Simulation summary

r2SCAN+D4 gives an orthorhombic Ga₃N₂P(110) slab (#36) (10.2 Å film) an electron affinity of 3.88 eV.

DFT (LDA) gives PtS2Cl2 (C2/m) (remark: doubtful) a hole mass (harmonic mean over directions) of 0.457 m_e.